First-principles data

[GGA-PBEsol] MgZnO₂ (space group R3m), at 2 GPa: lattice parameter a = 3.219 Å, lattice parameter c = 15.63 Å, calculated density = 4.322 g/cm3, mean nearest-neighbor separation = 1.960 Å, minimum first-shell distance around Mg = 1.955 Å, d_max from Mg to its first coordination shell = 1.967 Å